Within DFT-PBEsol, MgZn₃S₄ [P3m1, No. 156] (+0.75% biaxial strain parallel to (0001)) (remark: without LO-TO splitting) is found to have a highest phonon wavenumber at q = 0 (without LO–TO splitting) of 384 1/cm. KLiSnN2 [P-4m2] (+0.5% biaxial strain in the (100) plane) was studied in DFT-PBEsol (remark: without LO-TO splitting), where its highest phonon wavenumber at q = 0 (without LO–TO splitting) equals 553 1/cm.